Computed values

Q: What does binary-encounter-Bethe (BEB) theory on Hartree-Fock orbitals with an ωB97M-V threshold give for gaseous SnH3(NCO) (name: trihydrido(isocyanato)tin) (remark: not checked against measurements)?
A: The total electron impact ionisation cross-section at 12 eV is 0.156 Å², the total electron impact ionisation cross-section at 15 eV is 0.966 Å², the total electron impact ionisation cross-section at 20 eV is 2.78 Å², the total electron impact ionisation cross-section at 30 eV is 5.70 Å², the total electron impact ionisation cross-section at 50 eV is 8.08 Å² and the total electron impact ionisation cross-section at 70 eV is 8.64 Å².

Q: What does optB88-vdW//r2SCAN+rVV10 give for the reaction Ru(PhEt)(Et-chd·H)* + H2 → RuH(PhEt)* + Et-chd·H2 on amorphous Al2O3 (7.2 OH/nm²) after the reaction O-H* + Ru(PhEt)(Et-chd) → O-Ru(PhEt)(Et-chd·H)* (1.11 nm² supercell) (remark: not checked against measurements; a higher saddle may lie on the way; a lower path may exist; its electronic state is in doubt; one patch of a glass that a learned potential made; the slab has a lower form)?
A: The transition-state energy relative to the adsorbed state is 1.42 eV and the ETS − E(separated reactants) is 1.27 eV.